Simulation summary

crystal; case; functional; remark; mean electrostatic potential at the atomic positions in layer 2 referenced to that in layer 1 (bottom layer counted first) [mV]; mean electrostatic potential at the atomic positions in layer 3 referenced to that in layer 2 (bottom layer counted first) [mV]; mean electrostatic potential at the atomic positions in layer 4 referenced to that in layer 3 (bottom layer counted first) [mV]; mean electrostatic potential at the atomic positions in layer 5 referenced to that in layer 4 (bottom layer counted first) [mV]
a 5-layer stack of WSe2 in AbA CaC AcA BaB AbA stacking; sites lettered from the bottom, anions in capitals; LDA; not checked against measurements; 76.7; 2.2; 63.0; -12.1